{"compound": "ScTe2", "space_group": "Immm", "method": "PBEsol + spin-orbit coupling", "root mean square electron velocity on the Fermi surface [×10⁶ m/s]": 0.62, "logarithmic average phonon frequency ω_log [meV]": 13, "λ-weighted rms phonon frequency √⟨ω²⟩ [meV]": 16, "product λ⟨ω²⟩ of electron-phonon coupling strength and mean-square phonon energy [meV²]": 110, "phonon energy at which the cumulative electron-phonon coupling λ(ω) reaches half its total [meV]": 12, "energy of the highest-frequency phonon mode [meV]": 30}
{"compound": "shandite-type Rh₃Pb₂Se₂", "method": "PBEsol + spin-orbit coupling", "root mean square electron velocity on the Fermi surface [×10⁶ m/s]": 0.35, "logarithmic average phonon frequency ω_log [meV]": 9.9, "λ-weighted rms phonon frequency √⟨ω²⟩ [meV]": 14, "product λ⟨ω²⟩ of electron-phonon coupling strength and mean-square phonon energy [meV²]": 100, "phonon energy at which the cumulative electron-phonon coupling λ(ω) reaches half its total [meV]": 8.4, "energy of the highest-frequency phonon mode [meV]": 34}